Simulation summary

We ran a collision-limit estimate on ωB97M(2)//PBE0-D3(BJ) on the gas-phase reaction AlFCl2 → AlFCl + Cl (remark: not checked against measurements) and found that its log10 of an upper bound on the high-pressure rate constant in s⁻¹ at 200 °C is -35.8, its log10 of an upper bound on the high-pressure rate constant in s⁻¹ at 300 °C is -26.6 and its log10 of an upper bound on the high-pressure rate constant in s⁻¹ at 400 °C is -20.1.
When a Zn atom (bonded to 4 O; 2.41 Å from the defect) at an O vacancy holding one H (charge +1; as H on metal; the missing O was bonded to 1 In, 1 Ga and 1 Zn; nearest metals In at 1.9 Å, Ga at 2.3 Å, Zn at 2.4 Å, In at 2.8 Å and In at 3.4 Å) in non-crystalline InGaZnO4 is calculated with r2SCAN (remark: not checked against measurements; a learned potential made the glass; without the cell's charged background, about 0.2 eV higher per unit of positive charge; with the core hole its sign may differ), the initial-state chemical shift of the Zn 1s binding energy from its mean in the defect-free film is 0.35 eV and the ΔEB(Zn 1s, initial state) with respect to the same site in the defect-free cell is 0.50 eV.
We ran DD-PBE0 + transition-state theory with r2SCAN prefactors on an interstitial H2 molecule in amorphous In-Zn oxide (In:Zn = 1:3) (mean over sites beside voids) (remark: a learned potential made the glass; not checked against measurements) and found that its log10 of the lowest-energy-barrier H2 hop rate per second at 100 °C (charge 0) is 0.6, its log10 of the lowest-energy-barrier H2 hop rate per second at 250 °C (charge 0) is 4.1 and its log10 of the lowest-energy-barrier H2 hop rate per second at 400 °C (charge 0) is 6.0.
When gaseous V(NEtMe)4⁻ (triplet, anion of: tetrakis(ethylmethylamido)vanadium) is calculated with B2GP-PLYP-D3(BJ)//ωB97X-D3(BJ) (remark: the singlet is spin-contaminated, so the true gap is probably about twice this), the S–T gap E_singlet − E_triplet (without ZPVE) is 0.45 eV.
We ran ωB97M-V//ωB97X-D3(BJ) on gaseous SiS2 (name: silicon disulfide) and found that its weight of S-centered 3p orbitals in the relaxed anion's excess-electron orbital is 48 %, its weight of Si-centered 3p orbitals in the relaxed anion's excess-electron orbital is 22 %, its weight of Si-centered 3s orbitals in the relaxed anion's excess-electron orbital is 21 %, its contribution from outside the free atoms' occupied shells to the extra electron's orbital in the optimised anion is 8 % and its rms radius of the anion orbital holding the extra electron after geometry relaxation is 2.1 Å.
We ran CCSD(T)//ωB97X-D3(BJ) on gaseous ScCl3 (name: scandium trichloride) (remark: not checked against measurements) and found that its ionisation energy (vertical) is 11.76 eV, its IE_ad is 11.06 eV, its electron affinity at the fixed neutral geometry is 1.54 eV, its EA_ad is 1.75 eV and its anion vertical electron detachment energy (VEDE) is 2.05 eV.
When a Cl atom (bonded to Si of the surface) of reacted BCl3 (split into BCl2 (on Ni and Si) and Cl (on Si)) on clean NiSi(010) (Pnma setting, b the shortest axis) (coverage 0.89 per nm²) is calculated with PBEsol ΔSCF on r2SCAN+rVV10 geometries (remark: not checked against measurements; the thin slab distorts; the surface is metastable, as it has a lower form; other products may be lower), the Cl 2p3/2 binding energy shift relative to Cl bonded to B in gas-phase BCl3 (work function of the adsorbate-free surface added) is -3.64 eV.
When a Zn atom (bonded to 4 O at 1.89 to 2.04 Å) in amorphous 4:2:3 indium-gallium-zinc oxide (defect-free, quenched sample 1) is calculated with r2SCAN (remark: such values missed their lab check; a learned potential made the glass), the ⁶⁷Zn quadrupole coupling constant (C_Q) is 19.3 MHz and the asymmetry parameter of the nuclear quadrupole interaction is 0.35.